At the r²SCAN with semicore states level, an O atom (bonded to 1 Ga and 3 Zn at 1.87 to 2.17 Å) in amorphous InGaZnO4 of low density (5.53 g/cm³) (defect-free, quenched sample 8) (remark: such values missed their lab check; a learned potential made the glass) shows an electric quadrupole coupling constant C_Q of the O-17 nucleus of 4.65 MHz.